β-phase Ga2O3 (C2/m) at a doping level of 3.2×10²¹ cm⁻³ (Re substituting for 8.33% of the Ga atoms), dopants: neutral and periodic, site neighbors: 6 O, lattice: undoped r2SCAN, SOC: off; TASK on r2SCAN geometries (remark: not checked against measurements); valence-band shift ΔEv relative to the undoped crystal, aligned at the host cores: -0.090 eV; unfolded spectral weight of the valence band maximum: 97 %; Re-projected weight of the valence-band edge: 0.3 %; spin splitting at the top of the valence band (E_minority − E_majority): 0.037 eV
Zn2SnO4 (P4122) with 6.25% of the O sites occupied by H (3.1×10²¹ cm⁻³), periodic dopant array (neutral), site among 3 Zn and 1 Sn, lattice not relaxed for doping (undoped r2SCAN), site symmetry 1, without SOC; r2SCAN meta-GGA (remark: not checked against measurements; its carriers are neither clearly free nor bound); valence-band shift ΔEv relative to the undoped crystal, aligned at the host cores: -0.042 eV; unfolded spectral weight of the valence band maximum: 80 %; H-projected weight of the valence-band edge: 0.0 %
zirconium-doped α-Ga2O3 (R-3c), 6.25% Ga-site substitution, 2.6×10²¹ cm⁻³, regularly spaced neutral dopants, constrained to the pristine r2SCAN cell, no SO coupling; HSE06 on r2SCAN geometries (remark: not checked against measurements); valence-band shift ΔEv relative to the undoped crystal, aligned at the host cores: -0.143 eV; unfolded spectral weight of the valence band maximum: 92 %; Zr-projected weight of the valence-band edge: 0.2 %; EC(doped) − EC(undoped) with the host cores aligned: -0.082 eV; fraction of spectral weight preserved at the conduction band edge: 93 %; Zr character of the CBM: 0.9 %
InSb (F-43m) with Be replacing 1.56% of the In atoms (2.3×10²⁰ cm⁻³), periodic dopant array, charge state q = 0, cell fixed to the undoped r2SCAN+rVV10 lattice, no SOC; LAK on r2SCAN geometries (remark: not checked against measurements); valence-band shift ΔEv relative to the undoped crystal, aligned at the host cores: 0.018 eV; unfolded spectral weight of the valence band maximum: 99 %; Be-projected weight of the valence-band edge: 0.2 %; EC(doped) − EC(undoped) with the host cores aligned: 0.024 eV; fraction of spectral weight preserved at the conduction band edge: 100 %; Be character of the CBM: 0.5 %